## N_O in amorphous In-Ga-Zn-O (In:Ga:Zn = 2:1:3), at an O site originally bonded to Ga at 1.86 Å, Zn at 1.95 Å, Ga at 1.95 Å, Fermi level at the conduction band minimum, against ½N2 and ½O2
hybrid DFT (HSE06) results
remark: a learned potential made the glass; not checked against measurements, and a related check on crystals missed; one site in one model
E_f (q = +1): 5.01 eV
E_f (q = -1): 3.59 eV

## the reaction Si(CH3)2(N(C(CH3)(NCH(CH3)2))(CH(CH3)2))* → Si(CH3)(N(C(CH3)(NCH(CH3)2))(CH(CH3)2))* + CH3* on Cu(111)
RPBE//rev-vdW-DF2 results
remark: not checked against measurements
reaction energy for separately adsorbed reactants and products: 0.82 eV

## gas-phase DI process e⁻ + Fe(CO)2(NO) → 2e⁻ + Fe(CO)(NO)⁺ + CO
PBE0-D3(BJ)//ωB97X-D3(BJ) results
remark: not checked against measurements; a ground state's spin is unsure
0 K thermochemical limit for the reaction: 8.62 eV

## the gas-phase ion-pair formation e⁻ + MoOFCl → MoOCl⁺ + F⁻ + e⁻
PBE0-D3(BJ)//ωB97X-D3(BJ) results
remark: not checked against measurements
0 K thermochemical limit for the reaction: 10.62 eV

## clean anatase-TiO2(101) slab, surface Ti atom (bonded to 5 O, and to Cl of the adsorbate; 0.7 Å below the adsorbate-free surface's top heavy atom; one of 3 alike) beside the adsorbed product of the step MoO2Cl* → MoO2* + Cl* (earlier: MoO2Cl2 dissociates at its bond to Cl), adsorption density 0.86 nm⁻²
r2SCAN on r2SCAN+rVV10 geometries results
remark: the product may have lower forms
Q_Bader of Ti (ground state): 2.30 e
Q_Bader of Ti (final state, incl. core-hole charge): 2.07 e
range of initial-state Ti 2p3/2 core-level shifts among like atoms (max − min): 0.08 eV

## [1-100](33-67) STGB of hcp Ru
DFT (PBEsol) results
remark: the same calculation in r2SCAN missed its lab check
interfacial energy of the grain boundary: 1.946 J/m2

## Si2Cl6 adsorbed on bare RuAl(110), coverage 1.00 per nm², intact
rev-vdW-DF2 results
remark: at best metastable, as a reacted form is lower in r2SCAN+rVV10
shortest bond from adsorbate Cl to surface Ru: 2.56 Å

## β-Si3N4(0001) with surface group densities of 6.0 nm⁻² (OH) and 6.0 nm⁻² (NH), reaction O-H* + Ru(EtCp)(dmpd) → O-Ru(dmpd)* + EtCpH (Ru(EtCp)(dmpd) = (2,4-dimethylpentadienyl)(ethylcyclopentadienyl)ruthenium), lateral cell area 1.50 nm², under 10 Pa of gas
transition-state theory on r2SCAN+rVV10 results
remark: this method missed its lab check on sticking probabilities; the slab has a lower form; with estimated vibrations
log₁₀ of the Arrhenius prefactor for the surface reaction starting from the adsorbed state, in s⁻¹, at 250 °C: 12.6
log10 of the rate constant from the adsorbed state in s⁻¹ at 250 °C: -3.8

## OH-terminated m-ZrO2(-111) (4.5 bridging OH nm⁻²), intact adsorbed MeOH, adsorption density 0.75 nm⁻²
r2SCAN on r2SCAN+rVV10 geometries results
remark: a bond of the surface opens
adsorbate-induced VL shift vs. the surface before adsorption: -0.18 eV

## Al at the Σ3 (112)[1-10] symmetric tilt grain boundary of bcc Mo, substitutional at the most compressed Mo site, one solute per 0.73 nm²
DFT (r2SCAN) results
remark: this method missed its lab check
solute binding energy relative to a substitutional site in bulk Mo, negative if bound: 0.12 eV

## the gas-phase dissociative ionization e⁻ + GaCl3(py) → GaCl2(py)⁺ + Cl + 2 e⁻, py: pyridine
PBE0-D3(BJ)//ωB97X-D3(BJ) results
remark: not checked against measurements
0 K thermochemical limit for the reaction: 10.48 eV

## the gas-phase ion-pair formation e⁻ + WF5(NHtBu) → WF5⁻ + NHtBu⁺ (rearranged) + e⁻
r2SCAN-D4//ωB97X-D3(BJ) results
remark: not checked against measurements
0 K thermochemical limit for the reaction: 6.33 eV

## a 5-atom Cu cluster on monolayer 1T-SnS2, lowest form found, unreacted with the surface
DFT (PBEsol) results
remark: the same calculation in r2SCAN+rVV10 missed its lab check; a much lower form may have been missed; rests on an intact structure that is metastable against reacting with the surface
binding energy relative to separate adsorbed clusters of 3 and 2 atoms (positive if bound): 0.53 eV

## polar orthorhombic (Pca21) Hf0.75Zr0.25O2 with La on 12.5% of the cation sites and compensating vacancies on 3.12% of the O sites, stress-free, one quasi-random Hf21Zr7La4O62 cell, single domain, axis 1 the long one and 3 along the polarization as counted from fluorite
DFT (r2SCAN) results
remark: not checked against measurements; uncertain, as one strain is very soft
piezoelectric charge constant d31: -27.2 pm/V
piezoelectric charge constant d32: -10.0 pm/V
piezoelectric charge constant d15: 20.5 pm/V
piezoelectric charge constant d24: 20.6 pm/V

## gas-phase dissociative ionization e⁻ + SnMeCl → SnMe + Cl⁺ + 2 e⁻
PBE0-D3(BJ)//ωB97X-D3(BJ) results
remark: not checked against measurements
0 K thermochemical limit for the reaction: 16.95 eV

## amorphous In-Zn oxide (In:Zn = 1:3), O atom (neighbours Zn at 1.97 Å (which has 5 O), Zn at 1.98 Å (4 O), Zn at 2.02 Å (5 O), In at 2.21 Å (6 O)), defect-free, quenched sample 1, 1 eV broadening, energy scale calibrated to ZnO's measured peak
r2SCAN with a full core hole results
remark: such values missed their lab check; a learned potential made the glass
oxygen K-edge absorption peak energy (5th of 5 peaks): 544.2 eV